Computed values

compound, space group, case, theory, remark, result, experiment
Ni1 Pd1 Ta1, P4/nmm, "(111) slab, NM calculation", r2SCAN, -, surface energy 2.2 J/m2, -
Cd1 Hg2 S2 Se1, Imm2, (010) slab, r2SCAN, -, surface energy 0.3 J/m2, -
Ga4 In2 S9, Cmc21, (010) slab, r2SCAN+rVV10, -, semilocal ionisation energy 6.90 eV; semilocal electron affinity 4.72 eV, -
ordered In0.5Ga0.5Sb0.5As0.5, Pna21, -, HSE06, -, calculated band gap 0.6 eV, -
Hf6 N9 Sc8, R-3m, -, r2SCAN, -, density 8.08 g/cm³; energy above competing phases 35 meV/atom; cohesive energy 6.62 eV/atom; states at Fermi level 0.28 per eV per atom, -
Mn1 N1, P4/mmm, -, r2SCAN+U, the magnetic order is undecided, largest atomic moment 3.83 μB; magnetisation 0.23 T; size of the spin polarisation at Fermi level 24 %; lead of parallel spins over the best other order -128 meV per magnetic atom, "Mn1 N1 (θ, tetragonally distorted rocksalt, I4/mmm): ordered moment 3.3 μB (for Mn, 298 K, neutron powder diffraction)"
Nb3ReOs, R-3m, -, r2SCAN, -, magnetic moment 0.0 μB/atom, -
Ir8 Si1, Cmmm, -, r2SCAN, -, volume 14 Å³/atom, -
Ca3Al2Ge3O12, Ia-3d, interstitial Au, "r2SCAN, against HSE06's band edges", -, "defect's deepest level, from the nearer band edge 2.00 eV", -
B4C, Cm, -, r2SCAN, -, density 2.54 g/cm³; energy above competing phases -41 meV/atom; cohesive energy 6.58 eV/atom, "B4C (R-3m): density 2.52 g/cm³ (rhombohedral), cohesive energy 3020 kJ/mol, or 6.26 eV per atom"
HfSiAs, Pnma, (101) surface, r2SCAN, -, work function 4.3 eV, -
As3 Pt10 Te17, P-1, (001) slab, r2SCAN, -, adsorption energy of whole H2S in r2SCAN -0.15 eV, -